Simulation summary

We ran CCSD(T)//PBE0-D3(BJ) on the gas-phase reaction Fe(OAc)2 → Fe(OAc) + OAc (remark: not checked against measurements; a ground state's spin is unsure; the program warned about an electronic state) and found that its bond dissociation enthalpy at 298 K is 485.0 kJ/mol. We ran CCSD(T)//PBE0-D3(BJ) on the gas-phase reaction GaMe2(O2CH) → GaMe2 + O2CH (remark: not checked against measurements; a large T1 diagnostic; the program warned about an electronic state) and found that its bond dissociation enthalpy at 298 K is 504.8 kJ/mol.